Simulation summary

Zn2SiO4 phase IV, Co incorporated on the Si sublattice by the study of a defect (r2SCAN, against HSE06's band edges) → defect's formation energy in mid-gap, under the growth that favours it 2.05 eV
CuInTe2 (space group I-42d), neutral Te vacancy by HSE06 → change of the net moment by a vacancy 0.00 μB